Calculated properties

Q: What does r²SCAN give for CaRh3GaGe (P-6m2)?
A: The Im ε$_{inter}$ at ħω = 0.5 eV is 18, the Im ε$_{inter}$ at ħω = 0.75 eV is 36, the Im ε$_{inter}$ at ħω = 1 eV is 36, the Im ε$_{inter}$ at ħω = 1.25 eV is 20, the Im ε$_{inter}$ at ħω = 1.5 eV is 18 and the Im ε$_{inter}$ at ħω = 2 eV is 16.

Q: What does r²SCAN give for TiNi6Al5 (Immm)?
A: The Im ε$_{inter}$ at ħω = 0.5 eV is 88, the Im ε$_{inter}$ at ħω = 0.75 eV is 45, the Im ε$_{inter}$ at ħω = 1 eV is 23, the Im ε$_{inter}$ at ħω = 1.25 eV is 20, the Im ε$_{inter}$ at ħω = 1.5 eV is 17 and the Im ε$_{inter}$ at ħω = 2 eV is 15.

Q: What does r²SCAN give for Zr$_2$Cu$_2$Al$_3$ (Cmcm, No. 63)?
A: The Im ε$_{inter}$ at ħω = 3 eV is 12 and the Im ε$_{inter}$ at ħω = 5 eV is 12.

Q: What does r2SCAN+rVV10 give for Ba$_3$Pd$_2$As$_3$ (Cmcm, No. 63)?
A: The Im ε$_{inter}$ at ħω = 3 eV is 9.1 and the Im ε$_{inter}$ at ħω = 5 eV is 7.4.

Task: estimate the r²SCAN result for Sc3RuGa2 (P4/mmm).
Answer: Im ε$_{inter}$ at ħω = 3 eV 17 and Im ε$_{inter}$ at ħω = 5 eV 9.5

Task: estimate the r²SCAN result for Ca$_2$Pt$_3$ZnAl$_4$ (P$\bar{4}$m2, No. 115).
Answer: Im ε$_{inter}$ at ħω = 3 eV 5.1 and Im ε$_{inter}$ at ħω = 5 eV 6.7

Q: What does r²SCAN give for Sc2RuCu (Fm-3m)?
A: The Im ε$_{inter}$ at ħω = 0.5 eV is 12, the Im ε$_{inter}$ at ħω = 0.75 eV is 30, the Im ε$_{inter}$ at ħω = 1 eV is 41, the Im ε$_{inter}$ at ħω = 1.25 eV is 31, the Im ε$_{inter}$ at ħω = 1.5 eV is 25 and the Im ε$_{inter}$ at ħω = 2 eV is 13.

Q: What does r²SCAN give for Sc$_2$SnGe (P2$_1$/m, No. 11)?
A: The Im ε$_{inter}$ at ħω = 3 eV is 15 and the Im ε$_{inter}$ at ħω = 5 eV is 11.

Task: estimate the r²SCAN result for La$_4$NiGa (C2/c, No. 15).
Answer: Im ε$_{inter}$ at ħω = 0.5 eV 83, Im ε$_{inter}$ at ħω = 0.75 eV 58, Im ε$_{inter}$ at ħω = 1 eV 48, Im ε$_{inter}$ at ħω = 1.25 eV 40, Im ε$_{inter}$ at ħω = 1.5 eV 32 and Im ε$_{inter}$ at ħω = 2 eV 21

Task: estimate the r²SCAN result for Dy$_2$RhSi$_3$ (P6$_3$/mmc, No. 194).
Answer: Im ε$_{inter}$ at ħω = 0.5 eV 31, Im ε$_{inter}$ at ħω = 0.75 eV 33, Im ε$_{inter}$ at ħω = 1 eV 24, Im ε$_{inter}$ at ħω = 1.25 eV 16, Im ε$_{inter}$ at ħω = 1.5 eV 20 and Im ε$_{inter}$ at ħω = 2 eV 22

Q: What does r²SCAN give for MgPd$_2$CuH (P4/mmm, No. 123)?
A: The Im ε$_{inter}$ at ħω = 0.5 eV is 7.9, the Im ε$_{inter}$ at ħω = 0.75 eV is 14, the Im ε$_{inter}$ at ħω = 1 eV is 37, the Im ε$_{inter}$ at ħω = 1.25 eV is 59, the Im ε$_{inter}$ at ħω = 1.5 eV is 34 and the Im ε$_{inter}$ at ħω = 2 eV is 22.

Task: estimate the r²SCAN result for Ba2Zr6O13 (C2/m).
Answer: Im ε$_{inter}$ at ħω = 3 eV 2.8 and Im ε$_{inter}$ at ħω = 5 eV 0.81

Task: estimate the r²SCAN result for Sr2Au6ZnSn (C2/m).
Answer: Im ε$_{inter}$ at ħω = 0.5 eV 78, Im ε$_{inter}$ at ħω = 0.75 eV 51, Im ε$_{inter}$ at ħω = 1 eV 37, Im ε$_{inter}$ at ħω = 1.25 eV 31, Im ε$_{inter}$ at ħω = 1.5 eV 24 and Im ε$_{inter}$ at ħω = 2 eV 14

Q: What does r2SCAN+rVV10 give for ScZrSb2 (R-3m)?
A: The Im ε$_{inter}$ at ħω = 3 eV is 13 and the Im ε$_{inter}$ at ħω = 5 eV is 9.9.

Task: estimate the r²SCAN result for Pd$_7$InSn$_2$ (I4/mmm, No. 139).
Answer: Im ε$_{inter}$ at ħω = 3 eV 8.9 and Im ε$_{inter}$ at ħω = 5 eV 5.0

Task: estimate the r²SCAN result for PrNiSb$_2$ (P4/nmm, No. 129).
Answer: Im ε$_{inter}$ at ħω = 3 eV 10 and Im ε$_{inter}$ at ħω = 5 eV 9.2

Q: What does r2SCAN+U give for Ba$_3$ZnFe$_2$O$_9$ (P$\bar{3}$m1, No. 164)?
A: The Im ε$_{inter}$ at ħω = 0.5 eV is 37, the Im ε$_{inter}$ at ħω = 0.75 eV is 21, the Im ε$_{inter}$ at ħω = 1 eV is 9.6, the Im ε$_{inter}$ at ħω = 1.25 eV is 7.2, the Im ε$_{inter}$ at ħω = 1.5 eV is 5.8 and the Im ε$_{inter}$ at ħω = 2 eV is 4.6.

Q: What does r²SCAN give for MgHfZr2 (R-3m)?
A: The Im ε$_{inter}$ at ħω = 0.5 eV is 95, the Im ε$_{inter}$ at ħω = 0.75 eV is 42, the Im ε$_{inter}$ at ħω = 1 eV is 29, the Im ε$_{inter}$ at ħω = 1.25 eV is 24, the Im ε$_{inter}$ at ħω = 1.5 eV is 23 and the Im ε$_{inter}$ at ħω = 2 eV is 25.

Task: estimate the r²SCAN result for Rh$_2$AgB (P$\bar{3}$m1, No. 164).
Answer: Im ε$_{inter}$ at ħω = 0.5 eV 51, Im ε$_{inter}$ at ħω = 0.75 eV 34, Im ε$_{inter}$ at ħω = 1 eV 25, Im ε$_{inter}$ at ħω = 1.25 eV 20, Im ε$_{inter}$ at ħω = 1.5 eV 17 and Im ε$_{inter}$ at ħω = 2 eV 12

Task: estimate the r²SCAN result for Fe$_3$Rh (P4/mmm, No. 123).
Answer: Im ε$_{inter}$ at ħω = 0.5 eV 47, Im ε$_{inter}$ at ħω = 0.75 eV 43, Im ε$_{inter}$ at ħω = 1 eV 35, Im ε$_{inter}$ at ħω = 1.25 eV 29, Im ε$_{inter}$ at ħω = 1.5 eV 25 and Im ε$_{inter}$ at ħω = 2 eV 24

Q: What does r²SCAN give for Cu$_2$TiTe$_3$ (C2/m, No. 12)?
A: The Im ε$_{inter}$ at ħω = 0.5 eV is 9.1, the Im ε$_{inter}$ at ħω = 0.75 eV is 9.7, the Im ε$_{inter}$ at ħω = 1 eV is 10, the Im ε$_{inter}$ at ħω = 1.25 eV is 12, the Im ε$_{inter}$ at ħω = 1.5 eV is 14 and the Im ε$_{inter}$ at ħω = 2 eV is 14.

Q: What does r²SCAN give for Nd$_2$Al$_3$Ge$_4$ (Cmce, No. 64)?
A: The Im ε$_{inter}$ at ħω = 3 eV is 23 and the Im ε$_{inter}$ at ħω = 5 eV is 8.3.

Task: estimate the r²SCAN result for Y3Ni3Zn (Cmcm).
Answer: Im ε$_{inter}$ at ħω = 0.5 eV 74, Im ε$_{inter}$ at ħω = 0.75 eV 49, Im ε$_{inter}$ at ħω = 1 eV 41, Im ε$_{inter}$ at ħω = 1.25 eV 32, Im ε$_{inter}$ at ħω = 1.5 eV 21 and Im ε$_{inter}$ at ħω = 2 eV 18

Q: What does r²SCAN give for Sc$_2$Ni$_3$Ge$_4$ (Cmce, No. 64)?
A: The Im ε$_{inter}$ at ħω = 3 eV is 15 and the Im ε$_{inter}$ at ħω = 5 eV is 11.